| Crystal | Space group | Case | Method | Remark | Result |
|---|---|---|---|---|---|
| NdIO5 | C2/c, No. 15 | fluorine-for-oxygen substitution (F(O)) | r2SCAN, against HSE06's band edges | 4f levels left out | EC − ED of the dopant 1.16 eV; deepest defect level measured from the nearest band edge 1.16 eV; acceptor ionization energy 1.90 eV |
| Y2(SeO4)3 | Pbcn | - | HSE06 | - | net spin moment 0.00 μB/atom |
| TiScO | P3m1, No. 156 | no spin | r2SCAN | - | mean atomic volume 13.7 Å³ per atom |
| Mn5Si3-type Y5Si3 | - | - | r2SCAN+rVV10 | - | mean atomic volume 24.6 Å³ per atom |
| Ba2BN2Br | R-3m | - | HSE06 | - | theoretical Eg 3.34 eV |
| GaCa2SbO6 | P21/c, No. 14 | - | r2SCAN | - | ρ 5.33 g/cc; energy relative to competing phases -2 meV atom⁻¹; E_coh per atom 5.15 eV atom⁻¹ |
| Ti9C2O4 | P-3c1, No. 165 | - | r2SCAN | - | formation enthalpy -1.81 eV atom⁻¹ |
| Ti15InO32 | P-4m2, No. 115 | - | r2SCANh | - | formation enthalpy -3.20 eV atom⁻¹ |
| RbAlTi3O8 | Cm | - | the study of doping limits (r2SCAN, against HSE06's band edges) | - | n-type dopability limit below the conduction-band minimum (CBM) 1.07 eV; Fermi-level limit for hole doping, measured upward from the top of the valence band 2.23 eV |
| CaHfN2 | R-3m | - | HSE06 | - | theoretical direct gap Eg^dir 2.33 eV; theoretical band gap including spin-orbit coupling 1.40 eV |
| Sn3Pd2 | P63/mmc, No. 194 | - | r2SCAN | - | shear modulus 32 GPa; Young's modulus 87 GPa |
| ZrSn2O6 | Pbcn | (010) surface | r2SCAN | - | specific surface energy 1.51 J m-2 |
| L12 Ir3Zr | - | (1 1 1) surface plane | RPBE | - | RPBE adsorption energy of O -0.34 eV; RPBE adsorption energy of N -1.29 eV; RPBE adsorption energy difference E_ads(N) − E_ads(O) -0.949 eV |
| Ca2CrO4 | Pbca | (103) surface | r2SCAN+U | - | specific surface energy 1.14 J m-2 |
| PdRuZr4 | P4/mmm, No. 123 | (1 0 3) surface plane | r2SCAN | - | work function 4.01 eV |
| ScZrCoSi2 | C2/m | - | r2SCAN | - | theoretical Eg 0.00 eV |